{"formula": "rhombohedral Al3GaBP5", "sg": "R3m, #160", "case": "(0001) in-plane biaxial strain of -2%", "xc": "r2SCAN", "a-axis lattice constant [Å]": 3.675, "c-axis lattice parameter [Å]": 46.66, "D_calc [g/cm³]": 2.888, "mean nearest-neighbour (NN) spacing [Å]": 2.224, "min. P–1NN distance [Å]": 1.961, "largest P–ligand distance in the first coordination shell [Å]": 2.373}
{"formula": "hexagonal Zr-In compound Zr3In", "sg": "P63/mmc, #194", "xc": "PBEsol", "E_f [eV/atom]": -0.27}
{"formula": "monoclinic Mg3PI3", "sg": "Pm, #6", "xc": "LDA", "remark": "doubtful", "harmonic mean of the directional hole effective masses [mₑ]": 0.609}
{"formula": "orthorhombic ordered LaAgZn0.5Hg0.5Ga2", "sg": "C222, #21", "xc": "PBEsol", "density of states within about 0.2 eV of the Fermi energy [states/eV per atom]": 0.375}
{"formula": "trigonal calcium magnesium phosphide CaMg5P4", "sg": "P-3m1, #164", "xc": "HSEsol", "calculated VBM–CBM gap [eV]": 1.89}
{"formula": "Be2Ru", "sg": "P63/mmc", "xc": "optPBE-vdW", "density of states within about 0.4 eV of the Fermi energy [states/eV per atom]": 0.650}
{"formula": "rhombohedral AlBN2", "sg": "R3m, #160", "case": "(0001) in-plane biaxial strain of +1%", "xc": "SOGGA11", "calculated minimum direct band gap [eV]": 3.830}
{"formula": "rhombohedral manganese iron molybdenum oxide Mn2FeMoO6", "sg": "R3, #146", "xc": "PBEsol", "remark": "doubtful", "mean atomic volume [Å^3/atom]": 10.0}
{"formula": "rhombohedral magnesium lead tin selenide MgPb2Sn2Se5", "sg": "R3m, #160", "case": "keeping the MgCd2Sn2Se5 lattice", "xc": "optB86b-vdW", "density of states within about 0.2 eV of the Fermi energy [states/eV per atom]": 0.030}
{"formula": "hexagonal rubidium scandium telluride RbScTe2", "sg": "P63/mmc, #194", "xc": "PBEsol", "lowest ω_opt(Γ) (< 0 if imaginary) [cm^-1]": 32.77}
{"formula": "rhombohedral silver calcium arsenide Ag4CaAs2", "sg": "R-3m, #166", "xc": "PET-OMat-S (machine-learned potential)", "C44 [GPa]": 16.45, "Poisson's ratio νH in the Hill approximation": 0.370, "longitudinal acoustic velocity (polycrystalline average) [km s⁻¹]": 3.475, "polycrystalline transverse sound velocity [km s⁻¹]": 1.576, "θD from elastic constants [K]": 194.2}
{"formula": "cubic strontium yttrium oxide Sr3YO", "sg": "Pm-3m, #221", "xc": "HSE06", "remark": "without LO-TO splitting", "highest-frequency Γ mode without LO–TO splitting [cm^-1]": 175}
{"formula": "trigonal Co-Cu-In compound CoCu2In2", "sg": "P3m1, #156", "case": "under an applied pressure of 8 GPa", "xc": "HSE06", "remark": "doubtful", "net spin moment [μB/atom]": 0.34}
{"formula": "monoclinic ordered Sn0.5Ge0.5Se0.75Te0.25", "sg": "Pm, #6", "case": "+4.5% uniaxial deformation along [010]", "xc": "rVV10", "lowest ω_opt(Γ) (< 0 if imaginary) [cm^-1]": 19.87}
{"formula": "trigonal ordered KGe0.5Sn0.5Bi", "sg": "P3m1, #156", "xc": "PET-MAD-S 1.6 (machine-learned potential)", "remark": "without LO-TO splitting", "highest-frequency Γ mode without LO–TO splitting [cm^-1]": 171}
{"formula": "MoAlO4", "sg": "Cmmm", "xc": "PBEsol", "E_f [eV/atom]": -2.43}
{"formula": "Cs2AgTlCl4F2", "sg": "I4/mmm", "xc": "SevenNet-l3i5+D3(BJ) (machine-learned potential)", "mean atomic volume [Å^3/atom]": 26.6}
{"formula": "monoclinic zirconium aluminum silicide Zr2AlSi2", "sg": "C2/c, #15", "xc": "LDA", "density of states within about 0.2 eV of the Fermi energy [states/eV per atom]": 0.467}
{"formula": "Tl4I3Cl", "sg": "Cm", "xc": "rVV10", "remark": "doubtful", "harmonic mean of the directional hole effective masses [mₑ]": 0.465}
{"formula": "rhombohedral ordered Mg0.2Cd0.6Hg0.2Se", "sg": "R3m, #160", "xc": "TASK", "calculated minimum direct band gap [eV]": 1.262}
{"formula": "cubic titanium dioxide (TiO2)", "sg": "Fd-3m, #227", "xc": "r2SCAN+D3(BJ)", "average electronic part of the relative permittivity": 2.983, "long-wavelength index of refraction (isotropic average)": 1.727, "optical birefringence (extraordinary minus ordinary)": 0.000, "experiment": "TiO2 (phase not stated): refractive index 2.5 (white pigment), size of the birefringence 0.287 (single crystal); TiO2 (rutile, P42/mnm): electronic permittivity 7.37 (weighted mean over directions)"}
{"formula": "orthorhombic Zn-Zr compound ZnZr3", "sg": "Pmmn, #59", "case": "keeping the MgZr3 lattice", "xc": "PBEsol", "ρ(300 K) [μΩ·cm]": 143.1}
{"formula": "tetragonal Zr-Au-Zn compound Zr2AuZn", "sg": "P4/mmm, #123", "xc": "HSE12s", "calculated VBM–CBM gap [eV]": 0.00}
{"formula": "Hf2V2CN3", "sg": "P4/mmm", "xc": "PBEsol", "C13 [GPa]": 106.8, "C33 [GPa]": 525.0, "C44 [GPa]": 140.6, "Poisson's ratio νH in the Hill approximation": 0.231, "longitudinal acoustic velocity (polycrystalline average) [km s⁻¹]": 7.046, "polycrystalline transverse sound velocity [km s⁻¹]": 4.168}